amorphous InGaZnO4 of low density (5.53 g/cm³), Ga atom (with a share of the trapped electrons; neighbours O at 1.84, 1.90 and 1.93 Å; nearest metal Zn at 2.34 Å; 1.7 Å from the defect) at an O vacancy (charge 0; the missing O was bonded to 2 Ga and 3 Zn; nearest metals Zn at 1.7 Å, Ga at 1.7 Å, Ga at 2.3 Å, Zn at 2.4 Å and Zn at 2.5 Å) by LAK ΔSCF on r2SCAN geometries (remark: not checked against measurements; a learned potential made the glass) -> EB(Ga 2p) − ⟨EB(Ga 2p, defect-free film)⟩ -0.36 eV